coincidence interface of Ir(111) with β-Si3N4(0001), lattices matched 25:3 by surface cells, in-plane rotation 30°, Si3N4 lattice strained to fit by 3.2% and 3.2%
functional: PBEsol
remark: the same calculation in r2SCAN missed its lab check; an idealized interface
work of adhesion of the interface: 2.52 J/m²

InGaZnO4 in a low-density amorphous state at 4.75 g/cm³, O atom (bonded to 1 In, 1 Ga and 1 Zn at 1.80 to 2.07 Å), non-defective cell, melt-quench realization 1
functional: r2SCAN with semicore states
remark: such values missed their lab check; a learned potential made the glass
nuclear quadrupole coupling constant C_Q of ¹⁷O: 5.20 MHz

an isolated pair of neutral Mg and As atoms, lowest electronic state found, spin-unrestricted
functional: scalar-relativistic r2SCAN
expectation value of S² at a separation of 1.1 Å: 0.76
expectation value of S² at a separation of 1.2 Å: 0.76
expectation value of S² at a separation of 1.3 Å: 0.76
expectation value of S² at a separation of 1.4 Å: 0.76
expectation value of S² at a separation of 1.5 Å: 0.76
expectation value of S² at a separation of 1.6 Å: 0.81

the gas-phase dissociative ionization e⁻ + Zr(NH2)2(NMe2)2 → Zr(NH2)2(NMe2)⁺ + NMe2 + 2 e⁻
functional: r2SCAN-D4//ωB97X-D3(BJ)
remark: not checked against measurements
0 K thermochemical limit for the reaction: 8.99 eV

bare W(110), reaction [C2H5O]* + Mo(NtBu)2(NMe2)2 → NMe2* + [C2H5O]Mo(NtBu)2(NMe2) (Mo(NtBu)2(NMe2)2 = bis(tert-butylimido)bis(dimethylamido)molybdenum) at a full inhibitor layer of ethanol (bound by EtOH → C2H5O* + ½ H2; 6.7 per nm²), less one molecule per cell,, 1.48 nm² cell
functional: rev-vdW-DF2//r2SCAN+rVV10
remark: not checked against measurements; the reference layer relaxed to a lower form
reaction energy from the separated reactants to the adsorbed products: 0.23 eV

clean (110) facet of Mo, MoCl5 adsorbed on a full inhibitor layer of N,N-dimethylaniline (bound by PhNMe2 → C8H10N* + ½ H2; 2.0 per nm²), supercell area 1.54 nm², p_gas = 10 Pa
functional: transition-state theory on r2SCAN+rVV10
remark: not checked against measurements; with estimated vibrations
log10 θ_eq of the intact molecule at 400 °C, neglecting reactions: 0.0

rutile TiO2, (001) film at 0% biaxial strain, space group P42/mnm, the ideal rutile cell's axes a ≤ b, single domain at 0 K and fixed strain
functional: LDA
remark: the same calculation in r2SCAN+rVV10 missed its lab check; functionals disagree over twofold along one direction; undoped rutile TiO2 comes out much too soft
average static dielectric constant: 243
static k value in the film thickness direction: 336
static dielectric constant ε_0 in the a direction: 196
static dielectric tensor component ε_bb: 196
static dielectric tensor component ε_cc: 336

amorphous Si3N4, surface groups: 4.3 NH2/nm² + 4.3 NH/nm², tetrakis(tert-butoxo)hafnium adsorbed on a full inhibitor layer of acetylacetone (enol) (bound by Hacac + NH2* → C5H7O2* + NH3; 3.4 per nm²), surface cell area 1.16 nm²
functional: transition-state theory on optB88-vdW//r2SCAN+rVV10
remark: not checked against measurements; crowded by its periodic images; one patch of a glass that a learned potential made; the slab has a lower form; with estimated vibrations
molecular desorption activation energy from the local Arrhenius slope at 250 °C: 1.28 eV
log10(k_des/s⁻¹) for molecular desorption at 150 °C: 5.5
log10(k_des/s⁻¹) for molecular desorption at 250 °C: 8.5
log10(k_des/s⁻¹) for molecular desorption at 350 °C: 10.4

Ge–Si bond oxidation in Ge(SiH3)(OH)2-SiH3 (SiGe model cluster) by aqueous HO2⁻, no further explicit waters, etchant at 1 mol/L, an alternative to the lowest path found, multistep oxidation
functional: ωB97M-V/SMD//B3LYP-D4
remark: this method missed its lab check; with so few waters the separated reactants lie too high, so the etchant seems too reactive; ωB97M-V's barriers for Ge and SiGe are far above those from measured etch rates
effective activation Gibbs energy at 25 °C (maximum rise above the lowest preceding minimum, reactants included): 38.6 kJ/mol

tetragonal ZrGa [I4_1/amd, tetragonal], relaxed using the r2SCAN functional
functional: PBEsol
ρ₀λ product along a (constant mean free path approximation): 15.2 ×10⁻¹⁶ Ω m²
(ρ₀λ)_c, constant mean free path: 43.2 ×10⁻¹⁶ Ω m²
ρλ (constant λ, from direction-averaged σ): 19.3 ×10⁻¹⁶ Ω m²

near-interfacial V_O defect containing 2 added F atoms, a-HfO2 on a-InGaZn4O7, 1.8 Å into the a-InGaZn4O7 from interface 1
functional: HISS
remark: one site in one model; a lower structure may be missing; not checked against measurements
ΔE_pass relative to F2 molecules, E_F at mid-gap of a-InGaZn4O7 (negative = exothermic): -4.22 eV
passivation energy by reaction with 2 HF molecules and release of H2, negative if exothermic, Fermi level at midgap of amorphous InGaZn4O7: 1.86 eV

surface reaction Ni(CH3NC(CH3)NCH2)_ads → Ni_ads + CH3NC(CH3)NCH2_ads on Ni/Si-terminated NiSi(111)
functional: r2SCAN+rVV10//rev-vdW-DF2
remark: the same calculation in rev-vdW-DF2 missed its lab check; the saddle has no imaginary mode on a rigid slab
E_a from the adsorbed reactant: 0.83 eV